Calculated properties

Within MACE-MPA-0 (machine-learned potential), CrRu3 in Pm-3m is found to have an average volume per atom of 13.6 Å3/atom.
Within HSE, HfTaNbWSi2 in Ama2 (remark: doubtful: it includes the strain energy of another functional's geometry) is found to have an enthalpy of formation of -0.55 eV/atom.
Within TASK, Ga5Al2P5Sb2 in R3m is found to have a calculated band gap of 0.58 eV.
Within HSEsol, NaLaTi2O6 in P4/mmm (ε_[110] = +0.8%, uniaxial) is found to have a calculated band gap of 3.35 eV.